| Crystal | System | Theory | Remark | Result |
|---|---|---|---|---|
| amorphous In-Ga oxide (In:Ga = 1:1) | O atom (bonded to 2 In and 1 Ga; 2.25 Å from the defect) at an O vacancy (charge +2; the missing O was bonded to 1 In and 2 Ga; nearest metals Ga at 2.1 Å, In at 2.3 Å, Ga at 2.4 Å, Ga at 3.0 Å and In at 3.5 Å) | HSE06 on r2SCAN geometries | such values missed their lab check; a learned potential made the glass | C_Q (e²qQ/h) of ¹⁷O 5.24 MHz |
| indium zinc oxide (amorphous, 1 In per 3 Zn) | O atom (bonded to 2 In and 2 Zn; 2.90 Å from the defect) at an O vacancy holding one H (charge -1; as H on metal; the missing O was bonded to 1 In and 3 Zn; nearest metals In at 1.5 Å, Zn at 1.8 Å, Zn at 1.9 Å, Zn at 2.2 Å and In at 3.3 Å) | LAK on r2SCAN geometries | such values missed their lab check; a learned potential made the glass; it may ionize in a larger cell; metals trap two of the electrons, and in HSE06 such forms are almost never as stable as charge +1 | C_Q (e²qQ/h) of ¹⁷O 1.47 MHz |
| amorphous In-Ga-Zn-O (In:Ga:Zn = 5:1:3) | O atom (bonded to 2 In and 1 Zn at 1.95 to 2.12 Å), defect-free, quenched sample 6 | HSE06 on r2SCAN geometries | such values missed their lab check; a learned potential made the glass | C_Q (e²qQ/h) of ¹⁷O 4.78 MHz |
| amorphous Ga-Zn oxide (Ga:Zn = 5:1) | O atom (bonded to 3 Ga; 3.83 Å from the defect) at interstitial H (charge +1; as a hydroxyl; nearest metals Ga at 2.3 Å, Zn at 2.4 Å, Zn at 2.8 Å, Ga at 3.0 Å and Ga at 3.3 Å) | r2SCAN meta-GGA | such values missed their lab check; a learned potential made the glass | C_Q (e²qQ/h) of ¹⁷O 5.91 MHz; quadrupolar asymmetry 0.38 |
| indium zinc oxide (amorphous, 5 In per 1 Zn) | O atom (bonded to 4 In; 2.63 Å from the defect) at an O vacancy holding two H (charge +2; as one H on metal and a hydroxyl; the missing O was bonded to 3 In; nearest metals In at 1.9 Å, In at 2.2 Å, In at 2.7 Å, In at 3.1 Å and In at 3.3 Å) | HSE06 on r2SCAN geometries | such values missed their lab check; a learned potential made the glass | C_Q (e²qQ/h) of ¹⁷O 1.71 MHz |
| amorphous In-Ga-Zn-O (In:Ga:Zn = 2:3:1) | O atom (bonded to 1 Ga and 3 Zn; 3.55 Å from the defect) at an O vacancy with one H 4.2 Å away (charge -1; as H on metal; the missing O was bonded to 2 In and 2 Ga; the metals nearest to the vacant site are In at 1.6 Å, Zn at 1.8 Å, Ga at 1.9 Å, Ga at 3.1 Å and Ga at 3.6 Å) | HSE06 on r2SCAN geometries | such values missed their lab check; a learned potential made the glass; it may ionize in a larger cell; metals trap two of the electrons, and in HSE06 such forms are almost never as stable as charge +1 | C_Q (e²qQ/h) of ¹⁷O -1.89 MHz |
| amorphous In-Ga-Zn-O (In:Ga:Zn = 2:1:1) | O atom (bonded to 3 In and 1 Ga; 3.95 Å from the defect) at interstitial H (charge -1; as a hydroxyl; nearest metals Zn at 2.6 Å, Ga at 2.7 Å, In at 2.7 Å, In at 2.7 Å and Zn at 3.1 Å) | LAK on r2SCAN geometries | such values missed their lab check; a learned potential made the glass; it may ionize in a larger cell; metals trap two of the electrons, and in HSE06 such forms are almost never as stable as charge +1 | C_Q (e²qQ/h) of ¹⁷O -2.41 MHz |
| amorphous In-Ga oxide (In:Ga = 2:1) | O atom (bonded to 3 In and 1 Ga; 3.99 Å from the defect) at an O vacancy (charge 0; the missing O was bonded to 4 In; nearest metals In at 1.6 Å, In at 2.2 Å, In at 2.2 Å, In at 2.6 Å and In at 3.6 Å) | LAK on r2SCAN geometries | such values missed their lab check; a learned potential made the glass | C_Q (e²qQ/h) of ¹⁷O -0.94 MHz |
| amorphous In-Ga-Zn-O (In:Ga:Zn = 1:3:6) | O atom (bonded to 4 Zn at 1.96 to 1.99 Å), defect-free, quenched sample 6 | r2SCAN meta-GGA | such values missed their lab check; a learned potential made the glass; the sign means little, as η is near 1 | C_Q (e²qQ/h) of ¹⁷O -1.71 MHz; quadrupolar asymmetry 1 |
| gallium zinc oxide (amorphous, 1 Ga per 2 Zn) | O atom (bonded to 2 Ga and 1 Zn; 3.59 Å from the defect) at an O vacancy (charge 0; the missing O was bonded to 2 Ga and 2 Zn; nearest metals Ga at 1.5 Å, Zn at 1.5 Å, Ga at 1.9 Å, Zn at 2.9 Å and Ga at 3.5 Å) | r2SCAN meta-GGA | such values missed their lab check; a learned potential made the glass | C_Q (e²qQ/h) of ¹⁷O -3.75 MHz; quadrupolar asymmetry 0.78 |
| amorphous In-Zn oxide (In:Zn = 2:1) | O atom (bonded to 4 In and 1 Zn; to 3 In and 1 Zn without the defect; 3.93 Å from the defect) at interstitial H (charge -1; as a hydroxyl; nearest metals In at 2.6 Å, In at 2.8 Å, In at 2.8 Å, In at 2.8 Å and In at 3.2 Å) | LAK on r2SCAN geometries | such values missed their lab check; a learned potential made the glass; it may ionize in a larger cell; metals trap two of the electrons, and in HSE06 such forms are almost never as stable as charge +1; includes a lasting rearrangement of the glass | C_Q (e²qQ/h) of ¹⁷O 1.97 MHz |
| amorphous In-Ga-Zn oxide (In:Ga:Zn = 3:2:1) | O atom (bonded to 2 In, 1 Ga and 1 Zn at 1.88 to 2.62 Å), defect-free, quenched sample 4 | r2SCAN meta-GGA | such values missed their lab check; a learned potential made the glass | C_Q (e²qQ/h) of ¹⁷O 3.20 MHz; quadrupolar asymmetry 0.78 |